Simulation summary

bilayer of GaSe-type Ga2SSe (S-Ga-Ga-Se from the bottom) on GaSe-type Ga2SSe (Se-Ga-Ga-S from the bottom) midway between AbbA BaaB and AbbA CbbC stacking, site order: bottom to top, uppercase = anion by HSE06-D3(BJ) on r2SCAN+rVV10 geometries (remark: not checked against measurements; sensitive to the layer spacing, which this method didn't relax) => stacking energy relative to AbbA BaaB 18.01 meV per unit cell
antiparallel bilayer of GaSe-type AlTe in AbbA AccA stacking, site order: bottom to top, uppercase = anion by optB86b-vdW (remark: not checked against measurements; sensitive to the choice of valence shells) => stacking energy relative to AbbA BaaB 82.63 meV per unit cell, d$_{int}$ (distance between the layers' facing atomic planes) 4.202 angstrom
bilayer of GaSe-type In2SSe (Se-In-In-S from the bottom) on GaSe-type In2SSe (S-In-In-Se from the bottom) midway between AbbA BaaB and AbbA CbbC stacking, site order: bottom to top, uppercase = anion by rev-vdW-DF2 (remark: not checked against measurements; sensitive to the choice of valence shells) => stacking energy relative to AbbA BaaB 15.21 meV per unit cell, d$_{int}$ (distance between the layers' facing atomic planes) 3.175 angstrom
bilayer of GaSe-type GaInS2 (S-In-Ga-S from the bottom) on GaSe-type GaInS2 (S-Ga-In-S from the bottom) in AbbA CbbC stacking, site order: bottom to top, uppercase = anion by HSE06-D3(BJ) on r2SCAN+rVV10 geometries (remark: not checked against measurements; sensitive to the layer spacing, which this method didn't relax) => stacking energy relative to AbbA BaaB 1.68 meV per unit cell